First-principles data

Formula & Space group & System & Functional & Remark & Isotropic ¹⁷⁷Hf hyperfine coupling a [MHz] & Axial ¹⁷⁷Hf hyperfine coupling b (A∥ = a + 2b) [MHz] \\
\hline
polar orthorhombic HfO₂ & Pca2₁ & nearest-neighbor Al(Hf)–Hᵢ pair, charge -1, spin 1/2, about C1 symmetry, nucleus: Hf with 7 O at 2.05 to 2.44 Å, with the most spin & DD-PBE0 on HSE06 geometries & hardly checked against measurements for such a metal; this charge is never the stable one; the electron may be partly the host's own; the orbital term is left out, and may be large; the isotropic part lacks core polarization & -2.11 & 6.57 \\